formula	symmetry	case	theory	remark	result
O26Si4Sr3Ta6	P-62m	(0001) facet	r²SCAN	-	valence band maximum below the vacuum level 5.82 eV
CuHf2Si4	Cmcm	(150) facet	r²SCAN	-	surface energy γ 1.86 J m-2
F7K3Zn2	I4/mmm	-	r2SCAN+rVV10	-	net magnetic moment μ 0.00 μ_B/atom
Sc4HfN5	Immm	interstitial Li	r²SCAN	-	E_bind (single Li interstitial) -3.29 eV; voltage on addition of one Li atom -3.29 V; ΔV_rel(Li_i) 6.5 Å^3; M_tot(host cell + one Li atom) − M_tot(host cell) 0.00 μB
ordered CaCdTe1.5Se0.5	C2	-	r2SCAN+rVV10	-	net magnetic moment μ 0.00 μ_B/atom
RbLaAg2Sb2	P-3m1	(0001) surface	RPBE	relaxed again to a volume 10% larger than its try's	adsorption energy of CO calculated with the RPBE functional -0.18 eV
As2SeTe2	R-3m	(0001) facet	r2SCAN+rVV10	-	semilocal ionization energy 4.82 eV; electron affinity (semilocal DFT) 4.22 eV
In2AlAsSe3	Cm	(010) surface	HSE06, as a correction to r2SCAN+rVV10	-	E_vac − E_VBM (HSE06) 5.81 eV; depth of the HSE06 conduction band edge below the vacuum level at the most stable surface 4.30 eV
4H-BaMnO3	-	(20-21) facet	r2SCAN+U	-	surface energy γ 1.13 J m-2
CaCu2Mg2	Cmmm	-	r²SCAN	-	cell volume per atom 20.1 Å3/atom
Tl2TeS4	C2/m	-	r2SCAN+rVV10, without spin-orbit coupling, at 300 K	-	m*_DOS,e 0.64 m₀; hole density-of-states effective mass 1.48 m₀
N5Sc6	C2/m	(131) facet	LDA	-	surface energy γ 1.52 J m-2
La2Zn17	R-3m	-	RPBE	−0.70 eV on another face	RPBE adsorption energy of Cl relative to that of OH -0.966 eV
FeGe2Mn3	Cm	-	r²SCAN	-	formation enthalpy -0.07 eV/atom
CuS3Sb	Pnma	-	HSE06	-	density 3.85 g/cc; energy above the lowest-energy combination of other phases 79 meV/atom
Al3GaGe2W3	C2	-	r²SCAN	-	bulk modulus B0 185 GPa